Simulation summary

| Compound | Space group | Case | Method | Remark | Result | measured |
|---|---|---|---|---|---|---|
| TaPd7 | Fm-3m | - | EAM (force field) | - | speed of sound (longitudinal, polycrystalline) 4.110 km s⁻¹; v_t (polycrystal) 1.623 km s⁻¹; θ_D from the mean sound velocity 221.1 K | - |
| Zr4HfC4 | I4/m | - | PBEsol | - | N(E) within ~0.2 eV of E_F 0.264 states/eV per atom | - |
| RuPtAl2 | Fmm2 | - | r2SCAN+rVV10 | doubtful: it includes the strain energy of another functional's geometry | ΔH_f -1.0 eV per atom | - |
| TiSnTaS6 | P3m1 | uniaxial strain ε = +0.5% along [11-20] | optB88-vdW | - | volume per atom 21 A^3/atom | - |
| MgLa2SiO6 | R-3 | -2.4% (0001) biaxial strain | PBEsol | - | volume per atom 11 A^3/atom | - |
| TaSi3C4 | Amm2 | - | r2SCAN | - | distance from silicon to the furthest atom in its first coordination sphere 1.962 Å | - |
| Hf2TaS5Te | P3m1 | - | r2SCAN+D3(BJ) | - | ΔH_f -1.5 eV per atom | - |
| YNbCN | P-6m2 | - | PBEsol | - | ΔH_f -1.0 eV per atom | - |
| Sr2Pt4Ga3Al | P-4m2 | uniaxial strain ε = +1% along [001] | r2SCAN | - | a 4.221 Å; c-axis lattice parameter 10.98 Å; mass density 10.11 g/cm³; average nearest-neighbor distance 2.692 Å; shortest Al–neighbor distance in the first coordination shell 2.552 Å; distance from aluminum to the furthest atom in its first coordination sphere 2.552 Å | - |
| Mg2NiAl | P6_3/mmc | uniaxial strain ε = +1.5% along [1-100] | EAM (force field) | - | volume per atom 19 A^3/atom | - |
| NiRhAl2 | Fm-3m | - | r2SCAN | - | N(E) within ~0.2 eV of E_F 0.587 states/eV per atom; average electron speed at the Fermi level 5.016 10⁵ m/s | - |
| triiron silicide | Fm-3m | - | LDA | - | net magnetic moment μ 1.0 μB per atom | saturation moment per atom = 1.21 μB (D0_3 (AlFe3 type), 6.5 K) |